We ran HSE06-D3(BJ)//r²SCAN+rVV10 on the reaction Si-H* + AsH3 → Si-AsH2* + H2 on Si(100)-(2×1) with H-Si-Si-H surface dimers (one H per dimer atom) (surface cell area 1.18 nm²) (remark: r2SCAN+rVV10 missed its lab check on barriers) and found that its activation barrier (from the adsorbed state) is 2.09 eV and its transition-state energy (relative to the separated reactants) is 1.76 eV.